AgGaP2S6 monolayer isostructural with monolayer CuInP2S6, with no polar displacement, on the polar form's lattice; DFT-PBEsol (remark: not checked against measurements; it has no polar well); E_rel (reference: polar phase): 0.0 meV per 10-atom cell